Computed values

[DFT (r2SCAN)] aluminum nitride (AlN), Si incorporated on the N sublattice, net magnetization 2 μB (q = +3), 3 μB (q = +2) (remark: one charge is never the lowest (negative U); the spin is unsure; a lower electronic state was found; one vibration describes it poorly; such values missed their lab check): S (q = +3, from the q = +2 geometry) = 23, effective mode energy in charge state +3, one-dimensional +3/+2 configuration coordinate = 51 meV, S (q = +2, from the q = +3 geometry) = 40, effective mode energy in charge state +2, one-dimensional +3/+2 configuration coordinate = 54 meV, spectral width of the emission at T = 0 K (e⁻ capture, initial q = +3) = 0.43 eV
[r2SCAN ΔSCF on r2SCAN+rVV10 geometries] Ru(0001)-(2×2) with 0.25 ML of O in hcp sites, O atom (in C5CrO5; bonded to C; one of 3 alike) of reacted Cr(CO)6 (split into C5CrO5 (on Ru) and CO (on Ru)), areal coverage of 0.99 per square nanometer (remark: its lab check passed, but had no case like this; other products may be lower): Fermi-referenced O 1s XPS binding energy calibrated to a single measured peak = 532.34 eV
[ωB97X-D3(BJ)] gas-phase abstraction Ni(EtCp)2 + H → Ni(cyclo[C(CHCH3)CHCHCHCH])(EtCp) + H2: Hirshfeld stockholder charge on the first product's nickel atom = 0.18 e, newly formed H–H bond length in the second product = 0.76 Å, MBO(H–H) for the new bond in product 2 = 1.00
[r2SCAN with half a core hole] amorphous In-Ga-Zn-O (In:Ga:Zn = 4:1:1), O atom (neighbours Zn at 2.08 Å (which has 4 O), In at 2.09 Å (6 O), In at 2.11 Å (5 O), In at 2.21 Å (6 O)), defect-free quenched configuration #3, spectral broadening 1 eV, measured ZnO peak used as the energy calibration standard (remark: such values missed their lab check; a learned potential made the glass): X-ray absorption onset E_onset at the O K edge (0.25 Mb criterion) = 531.88 eV, O K-edge XAS centroid (528–548 eV) = 538.63 eV, energy of the 1st of 3 peaks in the oxygen K-edge X-ray absorption spectrum = 533.6 eV, O K-edge XAS peak position (peak 2 of 3) = 536.8 eV, oxygen K-edge NEXAFS peak position (3rd peak out of 3) = 539.6 eV
[r2SCAN-D4//ωB97X-D3(BJ)] gas-phase dissociative electron attachment e⁻ + Rh(Me-amd)(cod) → Rh(cod) + Me-amd⁻, Me-amd: N,N'-dimethylacetamidinato, cod: 1,5-cyclooctadiene (remark: not checked against measurements): 0 K thermochemical threshold energy = 2.24 eV
[DFT-LDA] wurtzite AlN in which Mg replaces 18.8% of the cations and 6.25% of the N sites are left vacant for charge compensation, zero stress, one Al39Mg9N45 special quasirandom structure (SQS) (remark: the same calculation in r2SCAN+rVV10 missed its lab check): kt^2 = 16.1 %
[CCSD(T)-corrected RPA+rSE//r2SCAN+rVV10] AlMe2Cl adsorbed on β-Si3N4(0001) with 6.0 OH and 6.0 NH per nm², 0.67 intact molecules per nm² (remark: not checked against measurements; counts from the monomer, though the vapour can be largely dimers; the surface is metastable, as it has a lower form; a bond of the surface opens): adsorption energy (negative if bound) = -1.46 eV
[r2SCAN+rVV10] Si_Hf–V_O complex at the 180° (010) domain wall in orthorhombic Pca2_1 Hf0.5Zr0.5O2, with the tetragonal pattern reversed and the polar layers in register, which is locally Pbca, cations ordered in planes that alternate along c, charge 0, defect at (0, 0, 0) and (0.25, -0.25, -0.25) of the non-polar parent's cell, 3-fold O site, one defect per 53 Å² of wall (remark: not checked against measurements; the defect partly reverses its neighbours): defect binding energy at the domain wall, where positive values favor binding = -0.075 eV, magnitude of ΔE between the domains on either side of the wall = 0.071 eV
[r2SCAN with HSE06 band edges] Dy2O3 (Ia-3), N on O's site (remark: a further charge may be stable; this method missed its lab check): highest stable defect charge state = 3 e, lower end of the stable charge-state range = -1 e
[r2SCAN ΔSCF on r2SCAN+rVV10 geometries] bixbyite-phase Y2O3 (111) surface after fluorination (9.3 × 10¹⁴ F atoms/cm²), surface Y atom (bonded to 4 O and 3 F; 1.3 Å below the surface's top heavy atom; one of 8 alike) (remark: its lab check passed, but had no case like this; one of several forms of this termination; less sure for a transition metal in a compound): yttrium 3d5/2 core-electron binding energy shift (ΔCEBE) from the same level in the substrate = 1.19 eV, Y 3d5/2 CLS in the initial-state approximation, relative to the substrate peak = 1.05 eV, relaxation contribution to the Y 3d5/2 chemical shift with respect to the substrate peak = 0.14 eV
[r2SCAN with HSE06 band edges] 4H-silicon carbide, Cu incorporated on the C sublattice, site 2a, first coordination shell 4 × Si, average site–Si distance 1.89 Å (remark: less sure for a partly filled d or f shell; an unsure finite-size correction; a charge may not be stable; the host's gap may be too narrow; this method missed its lab check): ε(3+/2+) − Ev = 1.22 eV, Ec − ε(3+/2+) = 1.92 eV
[HSE06 on r2SCAN geometries] InGaZnO4 (amorphous), O atom (bonded to 1 Ga and 2 Zn; 3.58 Å from the defect) at interstitial H (charge -1; as a hydroxyl; nearest metals Zn at 2.4 Å, Ga at 2.5 Å, Ga at 2.7 Å, Zn at 2.9 Å and Zn at 2.9 Å) (remark: such values missed their lab check; a learned potential made the glass; it may ionize in a larger cell; metals trap two of the electrons, and in HSE06 such forms are almost never as stable as charge +1): NQCC C_Q for ¹⁷O = 5.07 MHz
[r2SCAN-D4//ωB97X-D3(BJ)] gas-phase dissociative electron attachment e⁻ + SnMe3(O2CH) → SnMe2(O2CH)⁻ + CH3 (remark: not checked against measurements): 0 K thermochemical threshold energy = 0.46 eV
[HSE06 ΔSCF on r2SCAN+rVV10 geometries] amorphous SiO2 with 4.1 OH per nm², surface O atom (bonded to Si; accepting an H bond from N, accepting an H bond from O; 0.2 Å below the adsorbate-free surface's top heavy atom) beside reacted NMe3 (turned into C3H10N (with H from the slab, with no bond to the surface)), coverage 0.69 per nm² (remark: its lab check passed, but had no case like this; one small patch, and a learned potential made the glass; the surface is metastable, as it has a lower form; other products may be lower): EB(O 1s) (adsorbate-free surface E_vac = 0, calibrated to one experimental line) = 535.93 eV, oxygen 1s core-electron binding energy shift (ΔCEBE) from the same level in the substrate = -2.24 eV
[r2SCAN+rVV10] GaAs(001)-β2(2×4), clean, reaction SiH4(g) → SiH3* + H* (dissociative adsorption; SiH3 goes to the As atom and H to the Ga atom) at a threefold atom at the trench's edge and the dimer atom that it bears (bare Ga and bare As), 2.55 nm² simulation cell (remark: this method missed its lab check on barriers): barrier height referenced to the adsorbed state = 1.04 eV, ΔETS with reactants at infinite separation as reference = 0.69 eV, reverse activation barrier Ea(rev) = 1.40 eV, effective energy barrier (largest climb from any state to any later state on the path) = 1.04 eV
[dielectric-dependent range-separated hybrid r2SCAN] an adatom of H on free-standing monolayer 1T-ZrS2 (remark: depends on the cell's size; the same atoms are lower as another defect; such values missed their lab check): ε(0/-) − Ev = 2.48 eV, Ec − ε(0/-) = 0.38 eV, ε(0/-1) − E_vac = -5.03 eV
[DFT (r2SCAN)] a-In-Ga-O (In:Ga = 1:2) containing an H_i defect, H attached to Ga at a distance of 1.55 Å, q = -1, no O closer to H than the one at 2.55 Å (remark: a learned potential made the glass; this method's wavenumbers just missed their lab check): ω_max of H (harmonic) = 1965 cm-1, Bader charge of H = -0.38 e
[harmonic transition-state theory on RPBE//rev-vdW-DF2] the reaction SiBr2N(CH3)2* → N(CH3)2* + SiBr2* on Si-terminated tetragonal MoSi2(112): log10(k1/s⁻¹), forward step, T = 200 °C = 11.7, log10(k1/s⁻¹), forward step, T = 300 °C = 11.9, log10(k1/s⁻¹), forward step, T = 400 °C = 12.1, log10 of the backward rate constant in site⁻¹ s⁻¹ at 300 °C and unit coverages = 7.8
[transition-state theory on r2SCAN+rVV10] amorphous Si2N2O with 1.7 NH2, 3.4 OH and 3.4 NH per nm², reaction O-H* + BCl3 → O-BCl2* + HCl, 1.18 nm² cell, gas at 10 Pa (remark: this method missed its lab check on sticking probabilities; a lower path may exist; a proton moves first, over the path's highest saddle; its edge-sharing tetrahedra may be unusually reactive; one patch of a glass that a learned potential made; the adsorbed by-product has given its proton to another atom; the slab has a lower form): log10(k_rev/s⁻¹) at 250 °C = 10.2
[r2SCAN on r2SCAN+rVV10 geometries] hydroxyl-terminated MgO(111) with 13.1 bridging OH groups per square nanometer, C atom (in C2F3O2; bonded to 2 O and C) of the adsorbed product of the step OH* + CF3COOH → O2CCF3* + H2O, areal coverage of 1.09 per square nanometer (remark: the product may have lower forms; less sure, as electrons probably drifted into a level that the hole pulls down): Bader atomic charge q(C) in the core-hole final state, hole charge counted = 0.56 e, increase in the adsorbate's Bader electron population with the core hole (an overestimate of the charge transfer) = 0.42
[RPBE] atomic Br adsorbed on bare Ir(111), coverage 0.98 per nm²: d_min(Br_ads-Ir_surf) = 2.64 Å
[optB88-vdW//rev-vdW-DF2] reaction acac* → CH3C(CH)O* + CH3CO* on Al/Co-terminated CoAl(110), acac: acetylacetonate (remark: the same calculation in rev-vdW-DF2 missed its lab check): forward activation barrier from the adsorbed reactant = 0.61 eV
[r2SCAN+rVV10] Ni_ad on free-standing ML InSe: favoured charge state q for EF in the middle of the gap = 1 e
[r2SCAN+rVV10//rev-vdW-DF2] SiHCH2CHCH2 adsorbed on Ni/Si-terminated NiSi(111) (remark: the same calculation in rev-vdW-DF2 missed its lab check; the surface itself rearranges): formation energy taking CH4(g), SiH4(g) and H2(g) as reference states = 1.02 eV